Computed values

formula & space group & experiment & method & result \\
\hline
TeO3 & R-3c & density 5.1 g/cm³ & DFT-PBE & D_calc 5.98 g/cc; energy above the convex hull of competing phases 25 meV/atom; cohesive energy 3.70 eV per atom \\
tetragonal Cr2NiPt & I4/mmm & - & DFT-PBE & D_calc 11.51 g/cc; energy above the convex hull of competing phases 5 meV/atom; cohesive energy 4.81 eV per atom; total density of states (TDOS) at EF 0.84 per eV per atom \\
orthorhombic NaPdTl & Fmmm & - & DFT (r2SCAN) & D_calc 8.50 g/cc; energy above the convex hull of competing phases -61 meV/atom; total density of states (TDOS) at EF 0.26 per eV per atom \\
rhombohedral YScO3 & R-3 & YScO3 (perovskite, Pnma): density 4.931 g/cm³ (from unit-cell volume) & DFT (r2SCAN) & D_calc 4.63 g/cc; energy above the convex hull of competing phases 61 meV/atom; cohesive energy 7.14 eV per atom \\
cubic Rb2NaCuCl6 & Fm-3m & - & r2SCAN+rVV10 & D_calc 3.10 g/cc; energy above the convex hull of competing phases 24 meV/atom; cohesive energy 3.10 eV per atom \\
hexagonal Be4MoN4 & P6_3/mmc & - & DFT (r2SCAN) & D_calc 4.47 g/cc; cohesive energy 5.37 eV per atom; total density of states (TDOS) at EF 0.09 per eV per atom \\
orthorhombic HfCoNi2Be2 & Cmmm & - & DFT (r2SCAN) & D_calc 9.30 g/cc; energy above the convex hull of competing phases 54 meV/atom; cohesive energy 5.06 eV per atom; total density of states (TDOS) at EF 0.37 per eV per atom \\
rhombohedral MgNiF6 & R-3 & - & DFT (r2SCAN) & D_calc 3.73 g/cc; energy above the convex hull of competing phases -83 meV/atom; cohesive energy 3.96 eV per atom \\
hexagonal RbLaEuF6 & P-6 & - & DFT (r2SCAN) & D_calc 5.70 g/cc; energy above the convex hull of competing phases 4 meV/atom; cohesive energy 5.38 eV per atom \\
Ni2O3 & R-3c & Ni2O3 (phase not stated): density 4.83 g/cm³ & r2SCAN+U & D_calc 6.03 g/cc; total density of states (TDOS) at EF 0.303 per eV per atom \\
tetragonal PaCoAs2 & P4/nmm & - & DFT (r2SCAN) & D_calc 10.11 g/cc; energy above the convex hull of competing phases 18 meV/atom; cohesive energy 5.03 eV per atom; total density of states (TDOS) at EF 0.37 per eV per atom \\
tetragonal MnNH & P4/nmm & - & r2SCAN+rVV10 & D_calc 3.90 g/cc; cohesive energy 3.97 eV per atom \\
BaYAgTe3 & Cmcm & - & optB86b-vdW & D_calc 6.28 g/cc; energy above the convex hull of competing phases -38 meV/atom \\
tetragonal LiRhAs & P4/nmm & - & DFT (r2SCAN) & D_calc 6.38 g/cc; energy above the convex hull of competing phases -28 meV/atom; cohesive energy 3.99 eV per atom; total density of states (TDOS) at EF 0.60 per eV per atom \\
Lu(OH)Cl2 & P21/m & - & r2SCAN+D4 & D_calc 5.19 g/cc \\
BaAgGe & P-6m2 & - & DFT (r2SCAN) & D_calc 6.08 g/cc; energy above the convex hull of competing phases 67 meV/atom; cohesive energy 3.37 eV per atom; total density of states (TDOS) at EF 0.85 per eV per atom \\